Calculated properties

We ran PBEsol on r²SCAN geometries on La substituting for Ru in amorphous Ru₄₆W₂₈N₂₆ (mean value over the sites sampled) (remark: not checked against measurements; a learned potential made the glass; only 2 sites gave a value) and found that its E_f of the substitutional defect relative to bulk La and bulk Ru is 0.03 eV.

We ran PBEsol on r²SCAN geometries on K on Ta's site in amorphous Ni50Ta50 (mean over sites) (remark: not checked against measurements; a learned potential made the glass; only 2 sites gave a value) and found that its E_f of the substitutional defect relative to bulk K and bulk Ta is 5.37 eV.

We ran r²SCAN on Li substituting for Ta in amorphous Ir₄₅Ta₅₅ (mean value over the sites sampled) (remark: not checked against measurements; a learned potential made the glass; only 2 sites gave a value) and found that its E_f of the substitutional defect relative to bulk Li and bulk Ta is 0.86 eV.

We ran r²SCAN on P substituting for Ru in amorphous Ru₃₇Ta₃₇N₂₆ (mean value over the sites sampled) (remark: not checked against measurements; a learned potential made the glass; only 2 sites gave a value) and found that its E_f of the substitutional defect relative to bulk P and bulk Ru is -0.84 eV.

When the Pd_Ni substitutional defect 0.7 Å beneath the Ni-terminated (100) surface of δ-Ni₂Si (cell edges b₀ < a₀ < c₀) is calculated with r²SCAN+rVV10 on rescaled rev-vdW-DF2 geometries (remark: the same calculation in rev-vdW-DF2 missed its lab check on pure metals; the clean slab may be magnetic), the Pd-on-Ni substitutional formation energy E_form with chemical potentials from the elemental solids (Ni ferromagnetic) is -0.23 eV.

When In substituting for Ni in amorphous Ni₅₀Zr₅₀ (mean value over the sites sampled) is calculated with RPBE on r²SCAN geometries (remark: not checked against measurements; a learned potential made the glass; only 2 sites gave a value), the E_f of the substitutional defect relative to bulk In and bulk Ni is 1.23 eV.

When Ge substituting for Ta in amorphous Cu₅₀Ta₅₀ (mean value over the sites sampled) is calculated with r²SCAN (remark: not checked against measurements; a learned potential made the glass; only 2 sites gave a value), the E_f of the substitutional defect relative to bulk Ge and bulk Ta is -0.26 eV.

When Sc substituting for one Ti atom at a depth of 4.2 Å in Al-terminated γ-TiAl(110) (reference cell for Miller indices: 4 atoms) is calculated with BEEF-vdW on rescaled rev-vdW-DF2 geometries (remark: the same calculation in rev-vdW-DF2 missed its lab check on pure metals), the energy to replace one titanium atom with scandium using the elemental solids as reservoirs is 0.26 eV.

When Sc in place of one Si atom in the top plane of the Si-terminated C49-TiSi2(021) surface (axes a < c < b) is calculated with BEEF-vdW on rescaled rev-vdW-DF2 geometries (remark: the same calculation in rev-vdW-DF2 missed its lab check on pure metals; the real surface would probably be partly covered by its own adatoms), the energy to replace one silicon atom with scandium using the elemental solids as reservoirs is -0.16 eV and the E_segr from a like site at 5.4 Å depth to this site (negative if exothermic) is -1.25 eV.

We ran rev-vdW-DF2 on TiN(100) with In in place of one Ti atom 2.2 Å below the surface (remark: this method missed its lab check on pure metals) and found that its substitutional impurity formation energy (μ_In set by gaseous InH₃ minus 3/2 H₂, μ_Ti by bulk solid Ti) is 4.36 eV and its E_segr from a like site at 4.2 Å depth to this site (negative if exothermic) is 0.18 eV.

We ran RPBE on r²SCAN geometries on Li substituting for Ti in amorphous Ti₃₅Al₁₅N₅₀ (mean value over the sites sampled) (remark: not checked against measurements; a learned potential made the glass) and found that its E_f of the substitutional defect relative to bulk Li and bulk Ti is 0.74 eV.

When Ir substituting for one Al atom at a depth of 4.2 Å in Al/Ru-terminated RuAl(110) is calculated with BEEF-vdW on rescaled rev-vdW-DF2 geometries (remark: the same calculation in rev-vdW-DF2 missed its lab check on pure metals), the energy to replace one aluminum atom with iridium using the elemental solids as reservoirs is 2.10 eV.